Calculations on orthorhombic PdPtW in No. 44 (-2.4% (001) biaxial strain) with PET-OMAD-S (machine-learned potential) yield a volume of 14.3 Å³/atom.